Simulation summary

SnBi2Se4 [Cccm, #66] by GGA-PBEsol → E_f -0.3 eV/atom
Ni4N [P-43m], +1% biaxial strain in the (001) plane by PET-OMAD-S (machine-learned potential) → elastic strain energy 0.092 meV/atom, mean in-plane normal stress in the tension-positive convention 0.189 GPa
Na2CuCl3 [P-3m1] by PET-OMat-S (machine-learned potential) → volume 21 Å^3/atom
Sn4GeS3Te2 [R3m, #160], +0.5% biaxial strain in the (0001) plane by GGA-PBE → elastic strain energy 0.306 meV/atom, mean in-plane normal stress in the tension-positive convention 0.361 GPa
Sb2SSeI2 [Pmn21], -1.2% uniaxial strain along [010] by PBE+D3(BJ) → longest S–X distance (X = first-shell neighbor) 2.695 Å, mean transverse strain ε_trans 0.265 %
GaSe, sheet by PBE+D3 → conduction-band effective mass 0.26 mₑ
BaSnHf2O6 [Pmm2, #25], +1.6% biaxial strain in the (001) plane by MACE-MPA-0 (machine-learned potential) → elastic strain energy 6.432 meV/atom, mean in-plane normal stress in the tension-positive convention 4.282 GPa
Co2PtNi [Pmmm] by LDA (VWN) → magnetic moment 1.1 μ_B/atom
ordered GaP0.2As0.8 [I-4, #82], +0.75% biaxial strain in the (001) plane by PBE0 → calculated band gap 1.8 eV; vs measured: unstrained GaP0.2As0.8 (alloy, F-43m): band gap = 1.65 eV (300 K, direct, electroreflectance)
LiCaAgAl [F-43m, #216], at 7.5 GPa by GGA-PBE → D(E) averaged from about 0.2 eV below to about 0.2 eV above E_F 0.534 states/eV per atom, Fermi velocity averaged over the Fermi surface 4.697 10⁵ m/s
ordered Si0.5Ge0.5O2 [P21, #4] by MACE-MPA-0 (machine-learned potential) → volume 16 Å^3/atom
AlB3As4 [Pmm2, #25], at 1 GPa by PBE+D3 (remark: doubtful) → D(E) averaged from about 0.2 eV below to about 0.2 eV above E_F 0.073 states/eV per atom